Simulation summary

| Crystal | Space group | System | Theory | Average nearest-neighbor distance ⟨d_NN⟩ [angstrom] | Separation of the film's two opposite outermost atomic planes [angstrom] | Minimum atomic pair distance r_min [angstrom] |
|---|---|---|---|---|---|---|
| Cd₂HgTe₃ (100) surface | Pmn2₁ | thickness t = 4.6 Å | HSE06 | 2.756 | 2.827 | 2.749 |
| alpha-TiCu₄ (100) surface | - | thickness t = 11.6 Å | r2SCAN | 2.504 | 10.68 | 2.407 |
| In₅N₂P₃ (010) surface | Cm | thickness t = 3.9 Å | r2SCAN | 2.197 | 3.264 | 2.059 |
| La₂CuSi₂ (010) surface | C2/m | thickness t = 6.3 Å | r2SCAN | 2.623 | 4.381 | 2.318 |